LDA gives Ga₂Al₃P₂Sb₃ [R3m, #160] a minimum optical phonon frequency ω_min at the Γ point (imaginary modes negative) of 34.68 cm-1. PBEsol gives HfRuNiSi₂ [I4̄m2, #119] a minimum optical phonon frequency ω_min at the Γ point (imaginary modes negative) of 116.0 cm-1. HSE06 gives Au₃In₂Sn [R32, #155] a minimum optical phonon frequency ω_min at the Γ point (imaginary modes negative) of 27.33 cm-1. r2SCAN gives Pb2BO3Br [P321] a minimum optical phonon frequency ω_min at the Γ point (imaginary modes negative) of 63.39 cm-1, an average lattice thermal conductivity at 300 K of 0.945 W/(m K), a κL perpendicular to c at 300 K of 1.123 W/(m K), a lattice thermal conductivity κL along c at 300 K of 0.589 W/(m K) and a κl,avg (300 K, no isotope scattering) of 0.982 W/(m K). HSE06 gives EuAuGe [P6̄m2, #187] a minimum optical phonon frequency ω_min at the Γ point (imaginary modes negative) of 95.37 cm-1. PBEsol predicts that ordered Zn₀.₅Hg₀.₅Te [P3m1, #156] (+3% biaxial (112̄0) strain at constant perpendicular cell length) has a minimum optical phonon frequency ω_min at the Γ point (imaginary modes negative) of 21.93 cm-1. r2SCAN gives TiFeO₃ [Amm2, #38] (remark: doubtful: the run may have ended in a false, metastable or unconverged electronic or spin state) a minimum optical phonon frequency ω_min at the Γ point (imaginary modes negative) of 111.7 cm-1. PBEsol predicts that LaSbS₂F₂ [Pmn2₁, #31] has a minimum optical phonon frequency ω_min at the Γ point (imaginary modes negative) of -42.71 cm-1, a direction-averaged optical dielectric constant of 7.058 and a long-wavelength index of refraction (isotropic average) of 2.657. r2SCAN gives Cs₂RbPF₆ [Fm3̄m, #225] (keeping the Cs₂RbAsF₆ lattice) a minimum optical phonon frequency ω_min at the Γ point (imaginary modes negative) of -216.1 cm-1, a direction-averaged optical dielectric constant of 2.407, a long-wavelength index of refraction (isotropic average) of 1.551 and an optical birefringence (extraordinary minus ordinary) of 0.000. r2SCAN gives Cu₃VS₃Se [R3m, #160] a minimum optical phonon frequency ω_min at the Γ point (imaginary modes negative) of 87.43 cm-1, an average lattice thermal conductivity at 300 K of 8.750 W/(m K), a κL perpendicular to c at 300 K of 8.424 W/(m K), a lattice thermal conductivity κL along c at 300 K of 9.403 W/(m K) and a κl,avg (300 K, no isotope scattering) of 8.954 W/(m K). r2SCAN predicts that V2C [P-31m] has a minimum optical phonon frequency ω_min at the Γ point (imaginary modes negative) of 190.8 cm-1. PET-OMat-S (machine-learned potential) gives CuAl2-type FeGe₂ a minimum optical phonon frequency ω_min at the Γ point (imaginary modes negative) of 132.6 cm-1. PBEsol predicts that Mo₂Cr₃Fe [R3̄m, #166] (under 8 GPa pressure) has a minimum optical phonon frequency ω_min at the Γ point (imaginary modes negative) of 144.3 cm-1. r2SCAN predicts that Ba₂WO₅ [Pnma, #62] (uniaxial strain ∥ [001]: +2%) has a minimum optical phonon frequency ω_min at the Γ point (imaginary modes negative) of 44.17 cm-1, a direction-averaged optical dielectric constant of 4.205 and a long-wavelength index of refraction (isotropic average) of 2.051. r2SCAN gives KMgAsCl₆ [P312, #149] a minimum optical phonon frequency ω_min at the Γ point (imaginary modes negative) of 56.93 cm-1, a direction-averaged optical dielectric constant of 3.042, a long-wavelength index of refraction (isotropic average) of 1.744 and an optical birefringence (extraordinary minus ordinary) of -0.156. r2SCAN gives epsilon-Ag₃Sn [Pmmn, #59] (+2% biaxial (001) strain at constant perpendicular cell length) a minimum optical phonon frequency ω_min at the Γ point (imaginary modes negative) of 57.48 cm-1.